According to rev-vdW-DF2//r2SCAN+rVV10, the ligand transfer F* + SiCl(CH3)3 → Cl* + SiF(CH3)3, which hands Cl to a top Al atom (originally bonded to 2 O and 2 F) on fluorinated α-Al₂O₃ (0001) surface with an F coverage of 10.2 nm⁻² (1.37 nm² surface cell) (remark: r2SCAN+rVV10 missed its lab check on barriers; a more strongly bound state lies off this path; the starting site has a lower form) has an overall barrier height with desorption, max(Ej − Ei) for state j after state i of 0.73 eV.

At the HSE06 on r2SCAN geometries level, MgZnO₂, Pmc2₁ phase, with 12.5% of Zn replaced by Ge (2.6 × 10^21 cm^-3) (ordered alloy, neutral dopants (periodic supercell), pristine r2SCAN lattice, site symmetry Cs, spin-orbit coupling excluded) (remark: not checked against measurements; the host is distorted throughout the cell; another form is close in energy, and other methods may prefer it) shows a calculated ε̄ − EV of the second-lowest in-gap impurity band of 1.85 eV, a calculated lower edge of the second-lowest in-gap impurity band relative to the valence band maximum of 1.48 eV, a calculated top of the next-to-lowest impurity band within the gap, referenced to the VBM of 1.95 eV, a fraction of states filled in the second-lowest impurity band in the band gap of 100 %, a Ge site projection of the second-lowest in-gap defect band of 32 % and a germanium-neighbour weight of the 2nd-lowest impurity band in the gap of 49 %.

At the harmonic transition-state theory on rev-vdW-DF2 level, the reaction Rh(EtCp)(CO)2* → Rh(EtCp)(CO)* + CO* on Rh(111) precovered with 10.2 H per nm² (surface cell area 1.57 nm²) (remark: this method missed its lab check on clean surfaces' barriers; may be too fast, as any rise to the separated fragments isn't counted) shows a log10 of the forward rate constant in s⁻¹ at 200 °C of 12.9, a log10 of the forward rate constant in s⁻¹ at 300 °C of 12.9, a log10 of the forward rate constant in s⁻¹ at 400 °C of 12.9 and a log10 of the reactive sticking probability at 300 °C, assuming no blocking by the layer of 0.0.

At the DFT (r2SCAN) level, gold in place of an hafnium atom in amorphous Hf₄₁Si₁₁N₄₈ (mean of the per-site values) (remark: not checked against measurements; a learned potential made the glass) shows a formation energy of the substitutional atom, bulk Au and Hf references of 3.55 eV.

According to harmonic transition-state theory on r2SCAN+rVV10//rev-vdW-DF2, H transfer to the surface (SiHCl₃* → SiCl₃* + H*) on the Si-terminated (112) slab of tetragonal MoSi₂ with a preadsorbed Cl layer of 8.1 atoms nm⁻² (surface cell area 1.24 nm²) (remark: the same calculation in rev-vdW-DF2 missed its lab check on clean surfaces' barriers; the surface itself rearranges; the layer has a lower arrangement that the search missed; the layer rearranges into a higher form than its reference, and a lower one may exist; may include a further rebuilding of the surface; may be too fast, as any rise to the separated fragments isn't counted) has a log10 of the forward rate constant in s⁻¹ at 200 °C of -13.6, a log10 of the forward rate constant in s⁻¹ at 300 °C of -9.1 and a log10 of the forward rate constant in s⁻¹ at 400 °C of -6.0.

At the r2SCAN+rVV10 level, the band of the bend of CH bonded to two C and Ru (mixed with the C-C stretch of CH3 bonded to C; the 2nd highest in wavenumber of 4 such; 2 modes per cell) at the reacting site after the step Cu(acac)2 → Cu(acac)* + acac* on bare Ru(0001) (1.0 nm² cell) (remark: not checked against measurements; the product may have lower forms) shows an IR intensity per cell with the field normal to the surface of 1.1 km/mol.

According to rev-vdW-DF2 on r2SCAN+rVV10 geometries, the reaction Ca-O + H2 → Ca-H + H-O of one molecule with one Ca-O bond in amorphous phase of CaMgSi₂O₆ (at one 2.24 Å bond picked for a low transition state, with the attacked Ca bonded to 5 O, and the leaving O to 1 Si, 1 Mg and 1 Ca at angles of 99° and 107° to the bond) (remark: the same calculation in r2SCAN+rVV10 missed its lab check on reaction energies; a learned potential made the glass; other bonds change too; the search is unsure in glasses with a metal; the attacked bond doesn't fully break) has a reaction energy relative to the gas-phase molecule and the pristine glass (negative = exothermic) of 0.86 eV.

According to hybrid DFT (HSE06), the Rh_Ti defect in rutile titanium dioxide (P4₂/mnm, No. 136) (charge 0, spin 1/2, about C2h symmetry, nucleus: O with 3 Ti at 1.94 to 1.98 Å, 4.08 Å from the atom with the most spin, mean of 4 alike, the higher in isotropic coupling's size of 2 such) has an oxygen-17 hyperfine interaction tensor eigenvalue closest to zero of 0.04 MHz, a ¹⁷O principal hyperfine coupling constant (middle by magnitude) of 0.08 MHz, a ¹⁷O HFC principal value Aii (greatest in magnitude) of -2.19 MHz and a core correction A1c to the ¹⁷O Fermi-contact hyperfine coupling of 0.52 MHz.

According to r2SCAN with HSE06 band edges, the Li_Al defect in AlGa₇As₈ (F4̄3m, No. 216) (ordered alloy, under the most favorable growth conditions for the defect, Δμ_Li = -1.15 eV and Δμ_Al = -1.23 eV relative to the elemental phases) (remark: not checked against measurements) has a formation energy (charge -2, Fermi level at VBM) of 2.50 eV and an E_form (EF at midgap) of 1.02 eV.

At the DFT (PBEsol) level, iron (Fe) (Im3̄m, No. 229) ((112)[111̄] shear loading, all other σij = 0) (remark: functionals differ widely for this metal) shows a true shear stress at a shear strain of 1.4% of 1.29 GPa, a true shear stress at a shear strain of 3.5% of 3.27 GPa, a true shear stress at a shear strain of 7% of 6.49 GPa, a true shear stress at a shear strain of 10.5% of 9.28 GPa, a true shear stress at a shear strain of 14% of 11.1 GPa and a true shear stress at a shear strain of 17.5% of 12.5 GPa.

At the DD-r2SCAN level, the Co_Ga defect in beta-gallium oxide (6-fold O-coordinated Ga site, mean distance 2.00 Å, total magnetic moment 1 μB for q = +1 and 0 μB for q = 0) (remark: the spin is unsure; a lower electronic state was found; such values missed their lab check) shows a photoluminescence linewidth at 0 K for recombination of a conduction-band electron with the defect in charge state +1 of 0.51 eV.

According to DFT (r2SCAN), the Zn_Si–Zn_Si complex in c-silicon (μ_tot(q = -1) = 1 μB, μ_tot(q = -2) = 0 μB) (remark: depends on the cell's size; such values missed their lab check) has a photoluminescence linewidth at 0 K for recombination of a conduction-band electron with the defect in charge state -1 of 0.06 eV and an emission linewidth at 0 K for hole capture by the -2 charge state of 0.05 eV.